Calculated properties

Crystal  Symmetry  System  Functional  Remark  Result
bilayer of GaSe-type GaInTe2 (Te-Ga-In-Te from the bottom) on GaSe-type GaInTe2 (Te-In-Ga-Te from the bottom) sliding from AbbA BccB to AbbA CaaC stacking  -  sites lettered from the bottom, anions in capitals  rev-vdW-DF2  the same calculation in r2SCAN+rVV10 missed its lab check; sensitive to the choice of valence shells  width of a shear domain wall (Frenkel-Kontorova model) 3.35 nm
monoclinic HfO2  P2_1/c, monoclinic  S_O-Cu_i, charge +2, spin 1/2, on the O site with 3 Hf at a mean 2.08 Å, about C1 symmetry, nucleus: O with 1 Cu at 1.91 Å and 3 Hf at 2.16 to 2.20 Å, 1.91 Å from the atom with the most spin  HSE  -  net p spin on the atom (in its PAW sphere) 0.091 electrons